First-principles data

Formula, Symmetry, System, Method, Remark, Result, measured
ordered Ga1.75Al0.25NP, P3m1, -, HSE, -, calculated electronic band gap 0.00 eV, -
Au3In, Pm-3m, -, r²SCAN+SOC, doubtful: it includes the strain energy of another functional's geometry, E_form -0.11 eV per atom, -
CdMgO3Zn, Cm, -, HSE, -, calculated electronic band gap 2.41 eV, -
wurtzite Si0.5Ge0.5, -, biaxially strained by -1.2% in the (0001) plane, r²SCAN, -, a-axis lattice constant 3.857 angstrom; lattice parameter c 6.473 angstrom; crystallographic density Dx 4.012 g/cc; nearest-neighbor distance averaged over all atoms 2.376 angstrom; minimum distance from Ge to its nearest neighbors 2.376 angstrom; maximum first-shell bond length around germanium 2.408 angstrom, -
AuIn3Sc4, P4/mmm, -, HSE, -, atomic volume 21.5 Å³/atom, -
Ag2MgSSe3Si, Cm, -, HLE17, doubtful, hole effective mass mh* harmonically averaged over directions 0.983 m0, -
CuTe4Zn3, P-43m, biaxially strained by -1% in the (110) plane, r²SCAN, -, crystallographic density Dx 5.867 g/cc; nearest-neighbor distance averaged over all atoms 2.578 angstrom; minimum distance from Te to its nearest neighbors 2.549 angstrom; maximum first-shell bond length around tellurium 2.629 angstrom; strain component in the direction normal to (110) 0.935 %, -
ZrAgZn2, Fm-3m, -, PBEsol+SOC, without LO-TO splitting, highest-frequency Γ mode without LO–TO splitting 214 cm^-1, -
Ta4W, R-3m, "ε_[11-20] = -4.5%, uniaxial", r²SCAN+SOC, -, density of states N(E) averaged over approximately EF ± 0.2 eV 1.018 states/eV per atom; strain energy Es 21.71 meV atom⁻¹; uniaxial normal stress (compression negative) -8.664 GPa, -
LaSe2, Immm, -, optB88-vdW, -, atomic volume 29.7 Å³/atom, -
AlBGaSb3, Imm2, -, LDA, -, isotropic shear modulus μ (Hill approximation) 41.55 GPa; Hill Young's modulus EH 103.6 GPa; Poisson's ratio (Hill) 0.246; calculated Vickers hardness (empirical relation) 6.274 GPa; longitudinal wave velocity of the polycrystalline aggregate 4.787 km s⁻¹, -
Al4CuIr2Ru, P4mm, -, vdW-DF-C09, -, density of states N(E) averaged over approximately EF ± 0.2 eV 0.235 states/eV per atom, -
AlCTi2, R-3m, biaxially strained by -1.5% in the (11-20) plane, HISS, -, calculated electronic band gap 0.00 eV, "unstrained AlCTi2 (MAX phase): band gap = 0 eV (metallic, no gap)"
HfS2Se2Sn, Cm, "ε_[001] = -4.5%, uniaxial", r²SCAN+D3(BJ), -, lowest ω_opt(Γ) (< 0 if imaginary) 52.30 cm^-1, -
IrTa2, I4/mmm, -, r²SCAN, -, crystallographic density Dx 18.30 g/cc; nearest-neighbor distance averaged over all atoms 2.776 angstrom; a-axis lattice constant 3.265 angstrom; lattice parameter c 9.432 angstrom; mean distance d_avg of the 14 nearest atoms from the Ta site 2.981 angstrom, -
InN2SiTi4, P-6m2, -, HSE, -, density of states N(E) averaged over approximately EF ± 0.2 eV 0.392 states/eV per atom; isotropic shear modulus μ (Hill approximation) 106.1 GPa; Hill Young's modulus EH 265.1 GPa; single-crystal elastic constant C11 300.1 GPa; single-crystal elastic constant C12 84.15 GPa; single-crystal elastic constant C13 129.8 GPa, -